Simulation summary

1. 4H-SiC in P63mc, Si on C's site next to interstitial F, 4H polytype, charge 0, spin 1/2, on the hexagonal site of C, about Cs symmetry, nucleus: C with 4 Si at 1.85 to 1.91 Å, 3.19 Å from the atom with the most spin, mean of 2 alike: hybrid DFT (HSE06) (remark: this charge is never the stable one) ¹³C isotropic hyperfine parameter a_iso 8.12 MHz, dipolar part of the ¹³C hyperfine interaction, (A∥ − A_iso)/2 4.63 MHz, N↑ − N↓ in the atom's Voronoi cell 0.039 electrons, net s-electron spin within the atom's projector augmented-wave sphere 0.002 electrons, spin-up minus spin-down p occupation in the atom's PAW sphere 0.022 electrons